DFT results

compound, symmetry, system, theory, remark, result
clean (111) surface of platinum, -, "bis(cyclopentadienyl)dimethylhafnium adsorbed, A = 1.07 nm² per cell", r2SCAN+rVV10, "a lower, reacted state exists; its electronic state is in doubt", energy change on adsorption of the intact molecule (negative if bound) -2.18 eV
the gas-phase ligand exchange MoF6 + Al(C2H5)3 → Mo(C2H5)F5 + Al(C2H5)2F, -, -, ωB97X-D3(BJ), -, entropy of the singlet transition state relative to the separated reactants at 298 K and 1 bar -180.3 J/(mol K); ZPE correction to the singlet barrier height measured from the isolated reactants 6.6 kJ/mol
gas-phase dissociative ionization e⁻ + SiMeBr3 → SiMeBr2⁺ + Br + 2 e⁻, -, -, CCSD(T)//ωB97X-D3(BJ), not checked against measurements, thermochemical threshold Eth(0 K) 11.08 eV
In2Ca2SrGe, "Cmcm, orthorhombic", r2SCAN-optimized geometry with lattice parameters a < b < c, r2SCAN + SOC, -, ballistic conductance per unit area across the (111) plane 0.341 ×10¹⁵ S/m²
La-doped HfO2/SiO2 on Si(001), -, Si atom (bonded to 1 H at 1.48 Å and 3 Si at 2.33 to 2.41 Å; 0.6 Å into the Si from the Si/SiO2 interface at the channel's upper face) in a stack, HSE, one small model of the interface, "q_Si (IAO, ground state) 0.07 e"
amorphous InGaZnO4 (cooled at 3 K/ps), -, "O atom (bonded to 1 In and 3 Zn; 2.66 Å from the defect) at an O vacancy holding one H (charge -1; as H on metal; the missing O was bonded to 1 In, 1 Ga and 1 Zn; nearest metals In at 1.7 Å, Ga at 1.8 Å, Zn at 2.1 Å, Zn at 2.8 Å and Ga at 3.1 Å)", r²SCAN, "not checked against measurements; a learned potential made the glass; metals trap two of the electrons, and in HSE06 such forms are almost never as stable as charge +1; without the cell's charged background, about 0.2 eV higher per unit of positive charge; with the core hole its sign may differ", "initial-state contribution to the O 1s binding energy shift from the average over O atoms in the defect-free film -0.17 eV; O 1s binding energy shift in the initial-state approximation, relative to the same atom without the defect -0.40 eV"
zirconium–cadmium neutral-atom pair in isolation, -, "ΔE = E_pair − ΣE_atom, lowest electronic state identified", scalar-relativistic ωB97M-V, not checked against measurements, energy relative to the separated atoms at R = 0.3 Å 11272.8 eV; energy relative to the separated atoms at R = 0.35 Å 7743.3 eV; energy relative to the separated atoms at R = 0.4 Å 5373.0 eV; energy relative to the separated atoms at R = 0.45 Å 3802.0 eV; energy relative to the separated atoms at R = 0.5 Å 2783.4 eV; energy relative to the separated atoms at R = 0.6 Å 1600.1 eV
β-Ga2O3 (C2/m) with Zr on 1.67% of the Ga sites (6.3×10²⁰ cm⁻³), -, "periodic array of neutral dopants, site beside 6 O, at the undoped r2SCAN lattice, no spin-orbit coupling", TASK on r2SCAN geometries, not checked against measurements, electron Fermi energy (EF − Ec) from the unperturbed host band structure at the same carrier concentration 0.773 eV; density of states at the Fermi energy for a rigid-band model of the pristine host with equal electron density 1.4e+21 per eV per cm³
gas-phase dissociation MoO2Cl(OiPr)⁺ → MoO2Cl + OiPr⁺ (rearranged), -, -, ωB97M-V//ωB97X-D3(BJ), not checked against measurements; the ion is at best metastable, 0 K dissociation energy -0.47 eV
the reaction Ir(MeCp)(cod)* + O* → Ir(cyclo[C(CH2)CHCHCHCH])(cod)* + OH* on Ir(111), -, "cod: 1,5-cyclooctadiene", rev-vdW-DF2, this method puts whole depositions too far uphill, reaction energy at infinite separation of the adsorbed species -2.59 eV
the reaction RhO(Cp)* → RhO* + (Cp)* on Rh(211), -, -, rev-vdW-DF2, this method puts whole depositions too far uphill; a bond is so stretched that an adsorbate may be little more than its pieces, reaction energy at infinite separation of the adsorbed species -0.07 eV
gaseous Ru(OH), -, name: hydroxoruthenium, binary-encounter-Bethe (BEB) theory on Hartree-Fock orbitals with an ωB97M-V threshold, not checked against measurements; Hartree-Fock's electronic state may differ from DFT's, ⟨σ_ion v⟩ for Maxwellian electrons at kT_e = 2 eV 5.4e-16 m³/s; ⟨σ_ion v⟩ for Maxwellian electrons at kT_e = 3 eV 3.2e-15 m³/s; ⟨σ_ion v⟩ for Maxwellian electrons at kT_e = 5 eV 1.6e-14 m³/s; ⟨σ_ion v⟩ for Maxwellian electrons at kT_e = 10 eV 6.8e-14 m³/s
bare GaN(10-10), -, "reaction AlCl3(g) → AlCl2* + Cl* (dissociative adsorption; AlCl2 goes to the Ga atom and Cl to the N atom) at two bonded surface atoms (bare Ga and bare N), A = 1.32 nm² per surface cell", r2SCAN+rVV10, this method missed its lab check on barriers, "transition-state energy relative to the adsorbed state 4.13 eV; TS energy vs. separated reactants 0.70 eV; reverse barrier height Eb,rev 0.03 eV"
TiN(111) + 1 ML O (next-layer N sites) + 1/3 ML H (on O), -, "reaction OH* + AcOH → OAc* + H2O (AcOH = acetic acid), A = 0.93 nm² per cell", r2SCAN+rVV10, this method missed its lab check on barriers; a lower path may exist; the saddle may be that of another motion, ΔE‡ (from the adsorbed state) 2.55 eV; apparent activation energy relative to the separated reactants 1.58 eV
diamond cubic Si, Fd-3m, "interstitial Rh, charge 0, spin 1/2, about C2v symmetry, nucleus: Si with 4 Si at 2.32 to 2.40 Å and 1 Rh at 2.41 Å, 2.41 Å from the atom with the most spin, mean of 2 alike", r2SCAN on HSE06 geometries, sensitive to the k-mesh, site spin magnetisation (Voronoi-cell integration) 0.062 electrons
gas-phase TaF5(NH3) fragmenting into TaF4(NH3) and atomic fluorine, -, -, PBE0-D3(BJ)//ωB97X-D3(BJ), not checked against measurements, BDE(0 K) 6.19 eV
alpha-Al2O3, R-3c, "C on Al's site, charge 0, spin 1/2, about C3 symmetry", HSE, -, total net spin on aluminum atoms 0.04 electrons; total net spin on carbon atoms 0.71 electrons; total net spin on oxygen atoms 0.24 electrons
beta-Ga2O3, C2/m, "C on O's site next to a vacancy of O, charge +2, at a 3-fold site of O and a 4-fold site of O, C1 symmetry", RPBE at r2SCAN's lattice, the structure may be metastable in r2SCAN, C-O bond distance at the defect site 1.553 Å
gas-phase dissociation SiF(OMe)⁻ → Si(OMe)⁻ + F, -, -, ωB97M-V//ωB97X-D3(BJ), not checked against measurements; the ion is at best metastable, 0 K dissociation energy 6.10 eV
interstitial S at the asymmetric 52.2° grain boundary (3 -4 0)/(2 -11 10) (Σ75) in bcc Mo, -, "site ranked 3 of 93 from the most stable by a learned potential, 0.67 solute atoms per nm²", r²SCAN, not checked against measurements, "ΔE_seg (reference: solute at its most stable site in bulk Mo, negative = favourable) -2.93 eV"
"In/Nb co-substituted Pca2₁ HfO2 (In on 3.12% of cation sites, Nb on 3.12% of cation sites)", -, "zero external stress, one Hf30InNbO64 SQS supercell, one domain, index 1 for the long axis and 3 for the polar axis, pointing along P relative to fluorite", HSE, not checked against measurements, second-order elastic constant C44 97 GPa; second-order elastic constant C55 88 GPa; second-order elastic constant C66 132 GPa
reaction Mo(N(CH3)2)2* → Mo(N(CH3)2)* + N(CH3)2* on Mo/N-terminated β-Mo2N(001), -, -, harmonic transition-state theory on r2SCAN+rVV10//rev-vdW-DF2, the same calculation in rev-vdW-DF2 missed its lab check on barriers; the saddle has no imaginary mode on a rigid slab; an earlier saddle may be higher, log10 of the forward rate constant in s⁻¹ at 200 °C 1.5; log10 of the forward rate constant in s⁻¹ at 300 °C 3.5; log10 of the forward rate constant in s⁻¹ at 400 °C 4.9; log10 of the backward rate constant in site⁻¹ s⁻¹ at 300 °C and unit coverages 11.9
clean (110) surface of tungsten, -, "reaction [C4H10O3P]H* + Hf(MeCp)2Me(OMe) → [C4H10O3P]Hf(MeCp)2(OMe)* + CH4 (Hf(MeCp)2Me(OMe) = methoxo(methyl)bis(methylcyclopentadienyl)hafnium) at a full inhibitor layer of butylphosphonic acid (bound by BuPO3H2 → PC4H10O3* + ½ H2; 5.4 per nm²), less one molecule per cell,, A = 1.48 nm² per cell", optB88-vdW//r2SCAN+rVV10, not checked against measurements; the reference layer relaxed to a lower form, apparent activation energy relative to the separated reactants 0.73 eV; ΔE‡ (from the adsorbed state) 1.60 eV
step in which adsorbed CH2C and adsorbed O react to give adsorbed CHC and adsorbed OH on Ru(0001), -, -, rev-vdW-DF2, -, "stretched C-H bond length in the TS geometry (bond breaking) 1.54 Å; H-O bond length in the transition state (forming bond) 1.14 Å; absolute value of the transition-state imaginary frequency, frozen slab 1214 cm-1; net Bader charge of the adsorbate at the transition state -1.18 e; ΔE_ZPE‡ for the forward reaction -0.17 eV"